Calculated properties

Q: What does optB88-vdW give for YInSc<sub>4</sub>Al<sub>4</sub>N<sub>10</sub> [P-1] (remark: doubtful: it includes the strain energy of another functional's geometry)?
A: The YSc<sub>2</sub>Al<sub>2</sub>N<sub>5</sub>–InSc<sub>2</sub>Al<sub>2</sub>N<sub>5</sub> mixing energy (C2/m endmembers as reference) is -2.939 meV per atom.